{"compound": "free-standing ZrO2 slab (parent phase: monoclinic P21/c, orientation: (111), cation layers: 6)", "system": "bare, defects per 49 Å²: 2 Gd on Zr and 1 V_O, dopant position: cation layer 1 (surface)", "method": "LDA on r2SCAN+rVV10 geometries", "remark": "the same calculation in r2SCAN+rVV10 missed its lab check", "segregation energy from the film's middle (negative if favorable) [eV per Gd]": -0.908}
{"compound": "unsupported 6-cation-layer (010) slab cleaved from ferroelectric o-HfO2 (Pca21)", "system": "polar axis c, 2×1 cell, bare, doped with 2 Gd for Hf and 1 O vacancy per 53 Å² cell, dopants in the outermost cation layer at the face with the higher vacuum level before doping", "method": "LDA on r2SCAN+rVV10 geometries", "remark": "the same calculation in r2SCAN+rVV10 missed its lab check; includes the doped film's leaving its phase with the dopants in the middle", "segregation energy from the film's middle (negative if favorable) [eV per Gd]": 0.164}